Simulation summary

Task: estimate the r2SCAN+rVV10 result for Ba2PdO3 (Immm).
Answer: ΔEf -2.3 eV atom⁻¹

Q: What does DFT (r2SCAN) give for K2Ni(CO3)2 (C2/m)?
A: The ΔEf is -1.7 eV atom⁻¹.